LuYSc2O6 (P3m1, #156) | r²SCAN+rVV10 (remark: doubtful: it includes the strain energy of another functional's geometry) | E_f: -3.90 eV atom⁻¹
Bi2Y2NCl (P3m1, #156) | optB88-vdW (remark: doubtful: it includes the strain energy of another functional's geometry) | E_f: -1.04 eV atom⁻¹
IrAg3 (Pnnm) | PBE | E_f: 0.29 eV atom⁻¹
AuIn3 (P63/mmc) | PBE+D4 (remark: doubtful: it includes the strain energy of another functional's geometry) | E_f: 0.00 eV atom⁻¹